Calculated properties

## Co2Se (Cmcm, No. 63), in the unit cell of Co2Te
rev-vdW-DF2 results
near-Fermi-level density of states (DOS, window half-width ≈ 0.2 eV): 0.842 states/eV per atom
spin polarization around the Fermi energy: 23.89 %
highest spin moment of any atom: 1.228 μ_B
spin-orbit-induced magnetic anisotropy energy (positive for an easy axis): 0.194 meV atom⁻¹
magnetocrystalline anisotropy constant K (K > 0 for an easy axis): 1.794 MJ/m³
atomic orbital magnetic moment (most magnetic element): 0.048 μ_B

## Cs2RbNbOF5 (I4mm, No. 107), -1% biaxial strain parallel to (100)
TM results
near-Fermi-level density of states (DOS, window half-width ≈ 0.2 eV): 0.548 states/eV per atom

## Hf3Pb2 (P4/mbm, No. 127)
DFT-HSE06 results
near-Fermi-level density of states (DOS, window half-width ≈ 0.2 eV): 0.538 states/eV per atom

## CoSe2 (C2/m)
DFT-r2SCAN results
near-Fermi-level density of states (DOS, window half-width ≈ 0.2 eV): 0.303 states/eV per atom

## Ir3Te4 (R-3m, No. 166)
rev-vdW-DF2 results
near-Fermi-level density of states (DOS, window half-width ≈ 0.2 eV): 0.892 states/eV per atom

## BeHgCuSe3 (Imm2, No. 44)
DFT-r2SCAN results
near-Fermi-level density of states (DOS, window half-width ≈ 0.2 eV): 0.368 states/eV per atom

## VMoFe (P4/nmm, No. 129), in the unit cell of VCrFe
DFT (LDA) results
near-Fermi-level density of states (DOS, window half-width ≈ 0.2 eV): 0.796 states/eV per atom
spin polarization around the Fermi energy: -12.14 %
highest spin moment of any atom: 1.142 μ_B

## NbRu2Al3 (P4/mmm, No. 123), [001], [100] shear strain component = +3.38%
WC results
near-Fermi-level density of states (DOS, window half-width ≈ 0.2 eV): 0.741 states/eV per atom
strain energy Es: 6.209 meV atom⁻¹
τ_shear: 4.107 GPa